Simulation summary

the gas-phase dissociation TiCp(NH2)⁻ → TiCp + NH2⁻; ωB97M-V//ωB97X-D3(BJ) (remark: not checked against measurements; a ground state's spin is unsure; spin-contaminated; more diffuse functions might bind the anion more; the ion is at best metastable); energy change on dissociation at 0 K: 3.60 eV
gas-phase dissociation Ni(CO)2(PMe3)⁺ → Ni(CO)2 + PMe3⁺; ωB97M-V//ωB97X-D3(BJ) (remark: not checked against measurements; the double hybrid and the other functionals disagree); energy change on dissociation at 0 K: 2.85 eV
gas-phase dissociation TiCp(NMe2)3⁺ → TiCp(NMe2)2 + NMe2⁺; ωB97M-V//ωB97X-D3(BJ) (remark: not checked against measurements; a ground state's spin is unsure; the ion is taken intact, though it has a lower isomer); energy change on dissociation at 0 K: 4.87 eV
the gas-phase dissociation Mo(EtCp)(CO)(NO)⁻ → Mo(EtCp)(CO) + NO⁻; ωB97M-V//ωB97X-D3(BJ) (remark: not checked against measurements); energy change on dissociation at 0 K: 4.35 eV
gas-phase dissociation SiMe(NC4H8)⁻ → Si(NC4H8)⁻ + CH3, ligand: pyrrolidino; ωB97M-V//ωB97X-D3(BJ) (remark: not checked against measurements; a ground state's spin is unsure; more diffuse functions might bind the anion more; the ion is at best metastable); energy change on dissociation at 0 K: 2.86 eV
gas-phase elimination of an atomic fluorine anion from ZnFBr⁻ to leave ZnBr; ωB97M-V//ωB97X-D3(BJ) (remark: not checked against measurements); energy change on dissociation at 0 K: 2.86 eV
gas-phase dissociation MoCp(CO)(NO)⁻ → MoCp(CO) + NO⁻; ωB97M-V//ωB97X-D3(BJ) (remark: not checked against measurements; a ground state's spin is unsure); energy change on dissociation at 0 K: 4.41 eV
the gas-phase dissociation GeH3F⁺ (rearranged) → GeH3⁺ + F; ωB97M-V//ωB97X-D3(BJ) (remark: not checked against measurements); energy change on dissociation at 0 K: 3.18 eV